formula  system  method  remark  quadrupole coupling C_Q of ²H [MHz]  field-gradient asymmetry η
a-InGaZnO4 model prepared by cooling at 270 K/ps  H atom (of a hydroxyl; nearest O at 0.978 and 1.86 Å; its O has Zn at 2.06 Å (which has 4 O), In at 2.11 Å (5 O), Zn at 2.26 Å (5 O)) at interstitial H (charge +1; as a hydroxyl; nearest metals Zn at 2.2 Å, Ga at 2.4 Å, Zn at 2.6 Å, Zn at 2.7 Å and In at 2.7 Å)  r²SCAN  such values missed their lab check, which had only other elements; a learned potential made the glass  0.247  0.13